DFT results

1. CH3CO* -> CH2CO* + H* on IrSi(011) with Si termination, in the b < a < c setting: harmonic transition-state theory on rev-vdW-DF2 (remark: this method missed its lab check on barriers) decadic logarithm of the forward rate coefficient in s⁻¹ at 200 °C 2.4, decadic logarithm of the forward rate coefficient in s⁻¹ at 300 °C 4.2, decadic logarithm of the forward rate coefficient in s⁻¹ at 400 °C 5.4, log10 kb (s⁻¹ per site, unit coverages) at 300 °C 6.6
2. diamond cubic silicon [#227], Ag interstitial (Ag_i), defect charge +1, carrier-phonon scattering not included: HSE06 (partly with r²SCAN force constants) + T-matrix and Boltzmann transport (remark: the same calculation in r2SCAN missed its lab check on dopants that give free carriers) defect concentration giving ΔκL/κL,0 = −10% at 300 K 2.1e+18 per cm³, defect concentration giving ΔκL/κL,0 = −50% at 300 K 5.1e+19 per cm³